First-principles data

CuF$_6$K [C2/m, No. 12] | r2SCAN | distance to the convex hull 45 meV/atom | E$_{coh}$ 2.88 eV atom⁻¹ | crystal density 3.18 g/cm^3